compound & symmetry & case & functional & calculated E$_{g}$ with SOC (negative values indicate band overlap) [eV] \\
\hline
half-Heusler TiPdSn & F-43m & temperature: 300, doping: 20 & r2SCAN's bands with HSE06's correction to the gap (with spin-orbit coupling) & 0.70 \\